Task: estimate the r²SCAN result for a neutral Y vacancy (next to 2 Bi, 6 Mg and 6 Y) in Mg5Y6Bi (Immm) (24-atom cell, from the pure elements).
Answer: E_form 1.48 eV

Q: What does SevenNet-0 (machine-learned potential) give for a neutral Te antisite on the Pb site in PbCdSn2Te4 (P2/m) (32-atom simulation cell, with respect to the elemental phases)?
A: The E_form is 1.09 eV.

Task: estimate the SevenNet-l3i5 (machine-learned potential) result for a neutral vacant Cd site (site 5 of 5) in Mg2Cd5STe6 (Cm) (28-atom simulation cell, with respect to the elemental phases).
Answer: E_form 1.67 eV

Task: estimate the PBEsol result for a neutral Ti self-interstitial in Cs2NaTiF6 (Fm-3m) (30-atom simulation cell, with respect to the elemental phases).
Answer: E_form 4.15 eV

Q: What does LAK give for a neutral Zr self-interstitial in Zr3N2 (R-3c) (30-atom supercell, Zr-rich conditions) (remark: doubtful: it includes the strain energy of another functional's geometry)?
A: The E_form is 8.43 eV.

Task: estimate the PET-OMAD-S (machine-learned potential) result for a neutral Al vacancy in Zr5AlSn2 (C2/c) (32-atom cell, from the pure elements).
Answer: E_form 2.97 eV

Q: What does HSE06 give for a neutral Mg antisite on the Sn site in Mg7InSn2 (I4/mmm) (30-atom simulation cell, with respect to the elemental phases) (remark: doubtful: it includes the strain energy of another functional's geometry)?
A: The E_form is 1.69 eV.

Q: What does r²SCAN give for neutral H at an interstitial site in CuTe2Se2 (P-1) (30-atom simulation cell, with respect to the elemental phases)?
A: The E_form is 0.13 eV.

Q: What does vdW-DF3-opt1 give for a neutral In antisite on the Ag site in YScAgIn (F-43m) (32-atom simulation cell, with respect to the elemental phases) (remark: doubtful: it includes the strain energy of another functional's geometry)?
A: The E_form is -0.25 eV.

Q: What does PBEsol give for neutral N at an interstitial site in FeIr4ZnGa2 (P4/mmm) (32-atom simulation cell, with respect to the elemental phases)?
A: The E_form is 2.98 eV.

Task: estimate the PET-OMAD-S (machine-learned potential) result for a neutral vacant Hf site (site 3 of 3) in Hf5MoN6 (P-6m2) (48-atom simulation cell, with respect to the elemental phases).
Answer: E_form 2.76 eV

Task: estimate the PET-OMat-S (machine-learned potential) result for a neutral vacant Tl site in YTlSeTe (R3m) (28-atom simulation cell, with respect to the elemental phases).
Answer: E_form 0.78 eV

Q: What does HSE06+D3(BJ) give for a neutral Pt antisite on the Te site (site 2 of 2) in Pt2Se3Te (P3m1) (36-atom simulation cell, with respect to the elemental phases) (remark: doubtful: it includes the strain energy of another functional's geometry)?
A: The E_form is 1.33 eV.

Task: estimate the PBEsol result for a neutral Al-on-As antisite (next to 4 Al) in InAl4P2As3 (I-4m2) (30-atom cell, from the pure elements) (remark: doubtful).
Answer: E_form 3.91 eV

Task: estimate the PBEsol result for a neutral Ni antisite on the Co site (site 2 of 3) in Co5Pt6Ni (Immm) (36-atom simulation cell, with respect to the elemental phases).
Answer: E_form -0.09 eV

Q: What does LDA give for a neutral As-on-Al antisite (site 1 of 3) in Ga2Al3As4Sb (Imm2) (30-atom cell, from the pure elements) (remark: doubtful: it includes the strain energy of another functional's geometry)?
A: The E_form is 2.19 eV.